Calculated properties

formula; symmetry; system; method; remark; Griffith fracture toughness K_Ic (min. over crack front orientations) [MPa m^0.5]; maximum Griffith mode-I fracture toughness over crack-front directions [MPa m^0.5]
cubic CuBe; Pm3̄m, No. 221; (110) cleavage; DFT (r2SCAN); "this method missed its lab check; leaves out plastic flow and lattice trapping"; 0.88; 1.03